DFT-PBEsol predicts that P substituting for O in Hf6O (C2/m) (1 in 4) has a substitution energy of 4.3 eV.
DFT-PBEsol predicts that a substitutional Be impurity at the Ga site (site 3 of 4) in In$_{4}$Ga$_{4}$P$_{3}$As$_{5}$ (P3m1) (1 of 12 replaced) has a substitution energy of 0.6 eV.
DFT-PBEsol predicts that Hf substituting for La in BaLa2ZnS5 (I4/mcm) (1 in 8) has a substitution energy of 2.8 eV.
DFT-HSE06 predicts that a substitutional Sn impurity at the Ga site in V$_{6}$PtGa (Pm-3) (1 of 4 replaced) has a substitution energy of 0.8 eV.
MACE-MPA-0 (machine-learned potential) predicts that Cd substituting for Au (site 1 of 3) in Ni3Au5 (Cmmm) (1 in 20) has a substitution energy of -0.5 eV.
DFT-PBEsol predicts that In substituting for Cd in Pb2CdSn3S6 (P-1) (1 in 4) (remark: doubtful) has a substitution energy of 0.2 eV.
r2SCAN+rVV10 predicts that Li substituting for Al in TaCo2Al (Fm-3m) (1 in 8) has a substitution energy of 2.3 eV.
DFT (LDA) gives a substitutional W impurity at the Au site in δ-AuSn (P6$_{3}$/mmc) (1 of 16 replaced) (remark: doubtful: it includes the strain energy of another functional's geometry) a substitution energy of 2.5 eV.
vdW-DF2 predicts that a substitutional Ag impurity at the Pd site in β-PdCu (1 of 16 replaced) has a substitution energy of 0.1 eV.
BEEF-vdW predicts that a substitutional Pb impurity at the Ti site (site 1 of 2) in Ti$_{4}$ZnInO$_{2}$ (P-6m2) (1 of 16 replaced) (remark: doubtful: it includes the strain energy of another functional's geometry) has a substitution energy of 2.8 eV.
DFT-HSE06 predicts that Cu substituting for Ni in HfNi2As2 (P-3m1) (1 in 12) (remark: doubtful: it includes the strain energy of another functional's geometry) has a substitution energy of 0.5 eV.
DFT-HSE06 gives a substitutional Sn impurity at the Zr site in K$_{2}$ZrTaO$_{6}$ (Fm-3m) (1 of 4 replaced) a substitution energy of 6.0 eV.